Calculated properties

According to PBEsol, Y4PAsSb2 (space group P2/m) (on the lattice of Sc4PAsSb2) has a mean density of states in a window of roughly ±0.2 eV centred on E_F of 0.182 states/eV per atom. According to BEEF-vdW, Ru3Cr (space group Pm-3m) has a mean density of states in a window of roughly ±0.2 eV centred on E_F of 1.155 states/eV per atom and a Fermi velocity averaged over the Fermi surface of 4.201 10⁵ m/s. At the vdW-DF2 level, PrKS2 (space group R-3m) (+1.6% biaxial strain in the (0001) plane, other dimensions held) (remark: doubtful: the cells may be in different spin or electronic states, so their differences needn't come from the stated change) shows a mean density of states in a window of roughly ±0.2 eV centred on E_F of 1.674 states/eV per atom and a Fermi velocity averaged over the Fermi surface of 0.455 10⁵ m/s. At the LDA level, AuPdTi (space group I4mm) shows a mean density of states in a window of roughly ±0.2 eV centred on E_F of 0.541 states/eV per atom and a Fermi velocity averaged over the Fermi surface of 3.547 10⁵ m/s. According to r²SCAN, AlRh2Ta (space group P4/mmm) (-3% uniaxial strain along [110], other dimensions held) has a mean density of states in a window of roughly ±0.2 eV centred on E_F of 0.453 states/eV per atom, a Fermi velocity averaged over the Fermi surface of 6.533 10⁵ m/s, an E(ε) − E(0) of 15.15 meV/atom and a uniaxial stress σ (positive in tension) of -11.67 GPa. At the BEEF-vdW level, BiCeTe (space group P4/nmm) (-4.5% biaxial strain in the (100) plane) shows a mean density of states in a window of roughly ±0.2 eV centred on E_F of 2.028 states/eV per atom, a spin polarization near the Fermi level of 84.82 % and a maximum spin magnetic moment on a single atom of 0.791 Bohr magnetons. According to rev-vdW-DF2, vanadium(IV) sulfide (space group P-6m2) has a mean density of states in a window of roughly ±0.2 eV centred on E_F of 0.578 states/eV per atom, a spin polarization near the Fermi level of -31.14 % and a maximum spin magnetic moment on a single atom of 0.689 Bohr magnetons. According to r²SCAN, Bi5InSr2 (space group Cmmm) has a mean density of states in a window of roughly ±0.2 eV centred on E_F of 0.586 states/eV per atom and a total energy with respect to the I4/mmm structure of 5.38 meV/atom. At the HSE06 level, Au4CoRu4 (space group I4/mmm) (-1.2% biaxial strain in the (100) plane) shows a mean density of states in a window of roughly ±0.2 eV centred on E_F of 0.486 states/eV per atom, a spin polarization near the Fermi level of 9.66 % and a maximum spin magnetic moment on a single atom of 2.528 Bohr magnetons. At the r²SCAN level, Cr2VTa5 (space group I4/mmm) (+1.5% biaxial strain in the (110) plane) shows a mean density of states in a window of roughly ±0.2 eV centred on E_F of 1.248 states/eV per atom, an E(ε) − E(0) of 4.574 meV/atom and a mean biaxial stress (tension positive) of 3.456 GPa. At the r²SCAN level, HgAuZr4C2 (space group P-6m2) shows a mean density of states in a window of roughly ±0.2 eV centred on E_F of 0.565 states/eV per atom. At the LDA (VWN) level, Cu2Te3 (space group R-3m) shows a mean density of states in a window of roughly ±0.2 eV centred on E_F of 0.560 states/eV per atom. At the SCAN level, PdPtSi2 (space group P21/m) (-3% biaxial strain in the (100) plane, other dimensions held) shows a mean density of states in a window of roughly ±0.2 eV centred on E_F of 0.230 states/eV per atom. According to optB86b-vdW, In2Y2La2O (space group I4/mmm) has a mean density of states in a window of roughly ±0.2 eV centred on E_F of 0.681 states/eV per atom. According to r²SCAN, SnInAg (space group C2/m) has a mean density of states in a window of roughly ±0.2 eV centred on E_F of 0.425 states/eV per atom. According to r²SCAN+rVV10, Mo5Zr (space group Cmmm) has a mean density of states in a window of roughly ±0.2 eV centred on E_F of 0.462 states/eV per atom. According to HSE06, MgLi3 (space group Fm-3m) (on the lattice of Li3Tl) has a mean density of states in a window of roughly ±0.2 eV centred on E_F of 0.428 states/eV per atom and a Fermi velocity averaged over the Fermi surface of 8.784 10⁵ m/s. At the r²SCAN level, AgPt (space group R-3m) shows a mean density of states in a window of roughly ±0.2 eV centred on E_F of 0.618 states/eV per atom and a Fermi velocity averaged over the Fermi surface of 5.845 10⁵ m/s. At the PBEsol level, CuPd2Ni3 (space group P-3m1) (at 3 GPa) shows a mean density of states in a window of roughly ±0.2 eV centred on E_F of 1.451 states/eV per atom, a spin polarization near the Fermi level of -68.55 % and a maximum spin magnetic moment on a single atom of 0.750 Bohr magnetons. At the r²SCAN level, TlLa5Se4 (space group I4/m) shows a mean density of states in a window of roughly ±0.2 eV centred on E_F of 0.454 states/eV per atom. At the HISS+SOC level, Ta4IrCu3 (space group Pmmm) (+1.5% uniaxial strain along [010]) shows a mean density of states in a window of roughly ±0.2 eV centred on E_F of 0.606 states/eV per atom, an E(ε) − E(0) of 1.005 meV/atom and a uniaxial stress σ (positive in tension) of 1.199 GPa. At the r²SCAN+SOC level, LiZr4In (space group Cmmm) shows a mean density of states in a window of roughly ±0.2 eV centred on E_F of 0.886 states/eV per atom. At the r²SCAN level, GaCu3Ca2 (space group R-3m) shows a mean density of states in a window of roughly ±0.2 eV centred on E_F of 0.512 states/eV per atom, a polycrystalline shear modulus in the Voigt-Reuss-Hill approximation of 31.35 GPa, a VRH Young's modulus of 81.73 GPa, a C11 of 120.8 GPa, a C12 of 46.97 GPa and a C13 of 43.49 GPa. At the optB88-vdW level, tungsten digermanide (space group I4/mmm) (+2.4% biaxial strain in the (110) plane, other dimensions held) shows a mean density of states in a window of roughly ±0.2 eV centred on E_F of 0.371 states/eV per atom, a Fermi velocity averaged over the Fermi surface of 4.447 10⁵ m/s, an E(ε) − E(0) of 20.66 meV/atom and a mean biaxial stress (tension positive) of 7.885 GPa. At the HSE06 level, ZnAu3La4 (space group Pmm2) shows a mean density of states in a window of roughly ±0.2 eV centred on E_F of 0.654 states/eV per atom. According to SCAN, AlRh2W (space group P4/mmm) has a mean density of states in a window of roughly ±0.2 eV centred on E_F of 0.241 states/eV per atom and a Fermi velocity averaged over the Fermi surface of 7.420 10⁵ m/s. According to r²SCAN, RhIrMoW (space group Pmmm) has a mean density of states in a window of roughly ±0.2 eV centred on E_F of 0.425 states/eV per atom, a Fermi velocity averaged over the Fermi surface of 7.624 10⁵ m/s, a polycrystalline shear modulus in the Voigt-Reuss-Hill approximation of 180.3 GPa, a VRH Young's modulus of 456.6 GPa, a Poisson's ratio (Voigt–Reuss–Hill average) of 0.266 and a longitudinal sound speed in the polycrystalline material of 5.898 km s⁻¹. According to PBEsol, AgRh3Ir2 (space group P3m1) (+0.75% uniaxial strain along [0001]) has a mean density of states in a window of roughly ±0.2 eV centred on E_F of 1.234 states/eV per atom, an E(ε) − E(0) of 0.783 meV/atom and a uniaxial stress σ (positive in tension) of 2.371 GPa. According to TM, Pb2Fe2Ca2C (space group C2/m) has a mean density of states in a window of roughly ±0.2 eV centred on E_F of 0.547 states/eV per atom. According to r²SCAN, Mo3SiC (space group Cmcm) (on the lattice of Ta3SiC) has a mean density of states in a window of roughly ±0.2 eV centred on E_F of 0.713 states/eV per atom. According to MVS, Ga4ZnHg3Sr2 (space group P-4m2) has a mean density of states in a window of roughly ±0.2 eV centred on E_F of 0.318 states/eV per atom. According to LAK, Ca2Cu3AlPb4 (space group P-4m2) has a mean density of states in a window of roughly ±0.2 eV centred on E_F of 0.310 states/eV per atom.